Computed values

Within r²SCAN ΔSCF on r²SCAN+rVV10 geometries, a surface Zr atom (bonded to 6 O, and to O of the adsorbate; 1.8 Å below the adsorbate-free surface's top heavy atom) beside reacted MeSO3H (split into CH3O3S (on Zr) and H (on O)) on hydroxylated monoclinic ZrO₂(1̄11) surface (4.5 bridging OH/nm²) (surface coverage 0.75 nm⁻²) (remark: its lab check passed, but had no case like this; other products may be lower; less sure for a transition metal in a compound) is found to have a Zr 3d5/2 BE shift from the substrate signal of 0.16 eV, an initial-state contribution to the Zr 3d5/2 core-level shift relative to the substrate peak of 0.10 eV and a ΔBE_final(Zr 3d5/2) vs. substrate peak of 0.06 eV.